{"compound": "Si(100) (2×1) whose dimers each hold one OH and one H, with every OH on the same side of the row, paired against amorphous SiO2 with 4.1 OH per nm²", "system": "initial uptake of (cyclopentadienyl)tris(dimethylamido)hafnium with no inhibitor, p_precursor = 10 Pa", "method": "transition-state theory on HSE06-D3(BJ)//r²SCAN+rVV10 (no better than guessing on published processes)", "remark": "r2SCAN+rVV10 missed its lab check on sticking probabilities; first steps on ideal surfaces, not a film's selectivity; one patch of a glass that a learned potential made; the slab has a lower form; this approach missed its lab check on selectivity", "log10 of the uptake rate on hydroxylated Si over that on SiO2 (150 °C)": 0.0, "log10 of the uptake rate on hydroxylated Si over that on SiO2 (250 °C)": 0.0, "log10 of the uptake rate on hydroxylated Si over that on SiO2 (350 °C)": -0.1}
{"compound": "β-Si3N4(0001) with 6.0 OH and 6.0 NH per nm², carrying the product of O-H* + RuCpEt(CO)2 → O-Ru(C5H5)(CO)2* + C2H6", "system": "reaction Ru(C5H5)(CO)2* + H2 → RuH(C5H5)(CO)2* + H* (with that H on an atom that held the fragment), lateral cell area: 1.50 nm²", "method": "rev-vdW-DF2//r²SCAN+rVV10", "remark": "not checked against measurements; the slab has a lower form", "activation barrier (from the adsorbed state) [eV]": 1.42, "transition-state energy (relative to the separated reactants) [eV]": 1.34}
{"compound": "Mo(110), with half a layer of O in threefold hollows (2×1)", "system": "reaction MoCl5 → MoCl4* + Cl*, 1.12 nm² cell", "method": "r²SCAN+rVV10", "remark": "not checked against measurements", "reaction energy (from the separated reactants to the adsorbed products) [eV]": -4.37}
{"compound": "amorphous Al2O3 with 7.2 OH per nm²", "system": "reaction O-[C8H11O2Si]* + MoCl5 → O-MoCl4* + [C8H11O2Si]Cl at a full inhibitor layer of trimethoxy(phenyl)silane (bound by SiPh(OMe)3 + H* → SiC8H11O2* + CH4O; 1.8 per nm²), less one molecule per cell,, 1.11 nm² cell", "method": "HSE06-D3(BJ)//r²SCAN+rVV10", "remark": "not checked against measurements; an unconfirmed saddle; one patch of a glass that a learned potential made; the slab has a lower form", "transition-state energy (relative to the separated reactants) [eV]": -0.49, "activation barrier (from the adsorbed state) [eV]": 1.31}
{"compound": "amorphous HfO2 with 6.7 OH per nm², carrying the product of O-H* + Ru(EtCp)(NC4H4) → O-Ru(EtCp)* + pyrrole", "system": "H2 adsorbed, 1.19 nm² cell", "method": "r²SCAN+rVV10", "remark": "not checked against measurements; one patch of a glass that a learned potential made", "molecular adsorption energy (negative if bound) [eV]": -0.12}
{"compound": "TiN(100) (clean surface)", "system": "diethylzinc adsorbed on a full inhibitor layer of aniline (bound by aniline → C6H6N* + ½ H2; 4.5 per nm²), less one molecule per cell,, surface cell area 1.78 nm², p = 10 Pa", "method": "transition-state theory on r²SCAN+rVV10", "remark": "not checked against measurements; its electronic state is in doubt; with estimated vibrations", "log10 of the equilibrium fractional coverage by the intact molecule, ignoring reactions (250 °C)": -4.0}
{"compound": "amorphous SiO2 surface bearing 4.1 OH groups per nm²", "system": "reaction O-H* + Ir(MeCp)(chd) → O-Ir(chd)* + MeCpH (Ir(MeCp)(chd) = (1,3-cyclohexadiene)(methylcyclopentadienyl)iridium), surface cell area 1.45 nm², p = 10 Pa", "method": "transition-state theory on rev-vdW-DF2//r²SCAN+rVV10", "remark": "this method missed its lab check on sticking probabilities; a lower path may exist; one patch of a glass that a learned potential made; the slab has a lower form", "Arrhenius activation energy of the reaction from the adsorbed state (250 °C) [eV]": 1.64, "log10 of the rate constant of the reaction from the adsorbed state in s⁻¹ (250 °C)": -2.6, "log10 of the reverse rate constant in s⁻¹ (250 °C)": 3.3, "log10 of the reaction probability per collision (250 °C)": -12.0}
{"compound": "hydroxylated wurtzite ZnO(0001), with 5.6 bridging OH per nm²", "system": "reaction Ru(dmbd)(CO)3 → Ru(dmbd)(CO)2* + CO (Ru(dmbd)(CO)3 = tricarbonyl(2,3-dimethylbutadiene)ruthenium), 1.08 nm² cell", "method": "HSE06-D3(BJ)//r²SCAN+rVV10", "remark": "not checked against measurements; the polar slab has an unscreened field", "reaction energy (from the separated reactants to the adsorbed products) [eV]": 0.01, "reaction energy (from the separated reactants to the separated products) [eV]": 0.16, "desorption energy of the gaseous product [eV]": 0.15}